SiHOC(CH3)(CHC(CH3)(O)) adsorbed on Sc/Si-terminated ScSi(010) (axes c < a < b); rev-vdW-DF2 (remark: the program warned about an electronic state); shortest C–Sc bond length between adsorbate and surface 2.43 Å; shortest O–Sc bond length between adsorbate and surface 2.01 Å; nearest-neighbour distance from adsorbate Si to surface Si 2.43 Å; shortest Si–Sc bond length between adsorbate and surface 2.76 Å; shortest H–Sc bond length between adsorbate and surface 2.07 Å; longest C–C bond in the adsorbed species 1.52 Å